Simulation summary

Crystal; Symmetry; Method; Volume [Å³ per atom]
orthorhombic Nb₂BC; Amm2; r²SCAN+rVV10; 10.9
trigonal strontium tin selenide (SrSn₂Se₃); P3̄m1; r2SCAN meta-GGA; 28.9